Calculated properties

[r2SCAN+rVV10] AlSnS2 [R-3m, #166], V_S^{0} defect, 28-atom supercell, elemental reference states (remark: doubtful: it includes the strain energy of another functional's geometry): formation energy = 1.57 eV
[GGA-PBEsol] FeNi6 [R-3], (10-11) surface, 12.3 Å film: density of states within about 0.2 eV of the Fermi level = 1.249 states/eV per atom, spin polarisation near the Fermi level = -73.45 %, largest spin moment on one atom = 2.792 μB
[rMS-RPBEl] Ta4W, (100) film, about 7 Å thick ({210} on the underlying cubic axes): work function = 3.86 eV
[LAK] Ag2PdO2 [Immm, #71], (010) face, 9.0 Å thick film: work function = 4.97 eV